{"compound": "O₂_ads → 2 O_ads on Ir(111) (preadsorbed acac, 3.1 nm⁻²)", "system": "1.61 nm² cell, acac: acetylacetonate", "method": "optB88-vdW//rev-vdW-DF2", "remark": "the same calculation in rev-vdW-DF2 missed its lab check on clean surfaces' barriers; the layer rearranges into a lower form than its reference; an adsorbed state may be short-lived; the layer has a lower arrangement that the search missed; counts from the reactant's rearranged layer; the search may have missed a lower arrangement of the layer", "transition-state energy relative to the adsorbed reactant [eV]": 0.03}
{"compound": "silicon (001) (clean, 2x1 reconstruction)", "system": "band of the wag of BH2 bonded to Si (one mode per cell) at the reacting site after the step BH3(g) → BH2* + H* (at the two atoms of one dimer (bare Si and bare Si)), simulation cell of 2.4 nm²", "method": "r²SCAN+rVV10", "remark": "not checked against measurements; the product may have lower forms", "I_IR per cell (E ⊥ surface) [km/mol]": 4.2}
{"compound": "amorphous phase of In-Ga-Zn-O with 2:1:3 cation stoichiometry", "system": "O atom (bonded to 2 In, 1 Ga and 1 Zn; 2.53 Å from the defect) at interstitial H (charge +1; as a hydroxyl; nearest metals In at 2.5 Å, In at 2.6 Å, Ga at 2.6 Å, Zn at 2.7 Å and In at 2.7 Å)", "method": "r²SCAN", "remark": "not checked against measurements; a learned potential made the glass; without the cell's charged background, about 0.2 eV higher per unit of positive charge; with the core hole its sign may differ", "initial-state O 1s core-level shift (CLS) from the mean O binding energy in the defect-free film [eV]": 0.51, "initial-state chemical shift of the O 1s XPS binding energy from the same atom's defect-free value [eV]": 0.08}
{"compound": "Si-rich hydrogenated amorphous silicon nitride (a-SiN:H, 13 at.% H, Si₅₂N₅₆H₁₆ supercell)", "system": "reaction Si-N + HCl → Si-Cl + H-N of one molecule with one Si-N bond, single site chosen for low TS energy: bond length 1.76 Å, attacked Si bound to 3 N and 1 Si, leaving N bound to 3 Si, Si–N–Si angles of 106° and 117° to the reacting bond", "method": "r²SCAN+rVV10", "remark": "the glass is a bond-switching model; the attacked bond doesn't fully break", "ZPE(products) − ZPE(free reactant molecule) − ZPE(empty glass) [eV]": 0.17}
{"compound": "β-Ga₂O₃", "system": "complex formed by F substituting for O and Be substituting for Ga, charge state 0, Ga site with 4 O neighbours at 1.84–1.87 Å and O site with 3 Ga neighbours at 1.84–1.94 Å", "method": "r²SCAN", "average Bader charge of 2 O atoms 2.0 Å from the defect center [e]": -1.42, "Q_O (Bader, single atom at r = 2.2 Å from the defect centre) [e]": -1.44, "average Bader charge of 2 Ga atoms 2.8 Å from the defect center [e]": 2.01, "average Bader charge of 2 Ga atoms 3.0 Å from the defect center [e]": 1.91, "average Bader charge of 2 O atoms 3.1 Å from the defect center [e]": -1.29, "average Bader charge of 2 O atoms 3.2 Å from the defect center [e]": -1.30}
{"compound": "gaseous GaCl2(NiPr2)", "system": "name: dichloro(diisopropylamido)gallium", "method": "G0W0@ωB97X-D3(BJ)//ωB97X-D3(BJ)", "remark": "not checked against measurements", "binding energy of occupied level 26 counted down from the HOMO, degenerate levels counted once [eV]": 27.2, "binding energy of occupied level 27 counted down from the HOMO, degenerate levels counted once [eV]": 28.2}
{"compound": "a 4-atom Fe cluster on bare NiAl(110)", "system": "unreacted with the surface", "method": "r²SCAN+rVV10", "remark": "this method missed its lab check", "relative energy of the upright or heaped isomer with respect to the flat-lying isomer [eV]": 0.53}
{"compound": "ScAl", "space_group": "Pm-3m, #221", "system": "vacancy-mediated Fe diffusion, occupying the Al lattice site, associated with a missing Al atom", "method": "PBEsol on r²SCAN geometries", "remark": "not checked against measurements; the whole cell distorts, so it may depend on the cell's size; an upper bound; activation energies built on it missed their lab check", "E_m (3D) [eV]": 2.75, "highest saddle-point energy for solute jumps, relative to the most stable solute–vacancy pair [eV]": 2.21}